Simulation summary

r²SCAN+rVV10 run on wurtzite-phase Al₀.₆₇Sc₀.₃₃N (0001) layer between two grounded Ti-terminated TiN (111) contacts, 8 cation planes thick, ordered alloy with zigzag chains of the rarer cation, rock-salt TiN strained to fit the film, abrupt single-domain model, with Hf in place of all the outermost cations at its top interface, polarized away from the top interface, planes counted from the interface that the polarization points away from (remark: not checked against measurements; the electrode is strained by up to 5.6%) finished: mean net Bader charge on the cations of cation layer 7 = 2.22 e, mean net Bader charge on the cations of cation layer 8 = 1.74 e
r²SCAN+rVV10 run on SrRuO₃/t-PbTiO₃ (P4mm)/SrRuO₃ (001) junction with RuO₂-terminated electrodes at zero bias (short circuit), 17 cation planes thick, ending in PbO, cubic perovskite SrRuO3 strained to fit the film, abrupt single-domain model, with La in place of all the outermost cations at its top interface, polarized away from the top interface, reached by spontaneous reversal from the opposite polarity, planes counted from the interface that the polarization points away from (remark: not checked against measurements) finished: mean net Bader charge on the cations of cation layer 7 = 1.43 e, mean net Bader charge on the cations of cation layer 8 = 2.30 e, mean net Bader charge on the cations of cation layer 9 = 1.43 e, mean net Bader charge on the cations of cation layer 10 = 2.30 e, mean net Bader charge on the cations of cation layer 11 = 1.43 e, mean net Bader charge on the cations of cation layer 12 = 2.30 e
r²SCAN+rVV10 run on (001)-oriented polar orthorhombic Hf₀.₅Zr₀.₅O₂ (space group Pca2_1) between short-circuited (110)-oriented molybdenum electrodes, 8 cation planes thick, ordered alloy, bcc Mo strained to fit the film, single domain, polarization counted from cubic fluorite, with Sn in place of all the outermost cations at its top interface, polarized toward the top interface, planes counted from the interface that the polarization points away from (remark: not checked against measurements; an interface reacted) finished: mean net Bader charge on the cations of cation layer 7 = 2.66 e, mean net Bader charge on the cations of cation layer 8 = 1.39 e